Formula  System  Theory  Remark  Result
bare MgO(100)  F atom (bonded to Mg of the surface) of reacted CF2 (split into CO (with O from the slab, on Mg) and 2 × F (on Mg)), coverage 0.71 per nm²  r2SCAN ΔSCF on r2SCAN+rVV10 geometries  not checked against measurements; other products may be lower  F 1s core-level shift with respect to C-bound F in gaseous CF2 -8.60 eV; F 1s XPS shift due to initial-state effects, relative to C-bound F in CF2 vapor -6.68 eV; F 1s core-level shift minus its initial-state part, relative to F bonded to C in gas-phase CF2 -1.92 eV
reaction PBr(g) → P(g) + Br(g)  -  CCSD(T)//ωB97X-D3(BJ)  not checked against measurements  bond strength (BDE, 0 K) 2.60 eV
dissociative electron attachment to gas-phase GeH3Br yielding Br⁻ and GeH3  -  ωB97M-V//ωB97X-D3(BJ)  not checked against measurements  0 K thermochemical limit for the reaction 0.19 eV
unsupported (011) nanosheet comprising 8 cationic layers of m-HfO2 (P21/c)  adsorbate density 1 HCl/37 Å² on each face  r2SCAN+rVV10  not checked against measurements  average bond length d_avg in cation layer 1 from the surface (mean of both sides of the slab) 2.128 Å; average bond length d_avg in cation layer 2 from the surface (mean of both sides of the slab) 2.124 Å; average bond length d_avg in cation layer 3 from the surface (mean of both sides of the slab) 2.122 Å; average bond length d_avg in cation layer 4 from the surface (mean of both sides of the slab) 2.123 Å
a-In-Zn-O (cation ratio In:Zn = 1:3)  O atom (bonded to 2 In and 2 Zn; 2.47 Å from the defect) at interstitial H (charge -1; as a hydroxyl; nearest metals Zn at 2.4 Å, In at 2.5 Å, Zn at 2.6 Å, In at 2.6 Å and Zn at 2.8 Å)  r2SCAN  such values missed their lab check; a learned potential made the glass; metals trap two of the electrons, and in HSE06 such forms are almost never as stable as charge +1; includes a lasting rearrangement of the glass  C_Q (e²qQ/h) of ¹⁷O -2.34 MHz; electric-field-gradient (EFG) asymmetry η 0.27
alpha-quartz silicon(IV) oxide  B_Si–B_Si complex, charge -1, C1 symmetry, local vibrational mode: the highest of 3, in a phonon gap  RPBE at r2SCAN's lattice  its lab check passed, but had no case like this  harmonic wavenumber ν̃ 891 cm^-1
bixbyite scandium sesquioxide  V_Sc–V_O complex, charge -1, on the Sc site with 6 O at 2.08 to 2.16 Å, atom: Sc with 6 O at 1.99 to 2.23 Å, 3.1 Å from the defect  r2SCAN ΔSCF  such values missed their lab check, which had only other elements  Sc 2p binding energy shift with respect to the corresponding site in the pristine bulk -0.73 eV; Sc 2p core-level shift with respect to the site-averaged pristine bulk value -0.65 eV; Sc 2p initial-state CLS vs. the equivalent site in defect-free bulk -0.75 eV; ΔEB(Sc 2p) due to final-state effects (vs. the same site in the pristine host) 0.02 eV
amorphous In-Ga-Zn oxide (In:Ga:Zn = 2:2:1)  Ga atom (bonded to 4 O; to 5 O without the defect; 3.85 Å from the defect) at interstitial H (charge +1; as a hydroxyl; nearest metals Ga at 2.3 Å, Ga at 2.4 Å, Ga at 2.6 Å, Zn at 2.7 Å and In at 2.7 Å)  r2SCAN  not checked against measurements; a learned potential made the glass; without the cell's charged background, about 0.2 eV higher per unit of positive charge; with the core hole its sign may differ  Ga 1s binding energy shift without final-state effects, relative to the Ga average in the defect-free film 0.30 eV; change in the atom's initial-state Ga 1s binding energy on introducing the defect 0.11 eV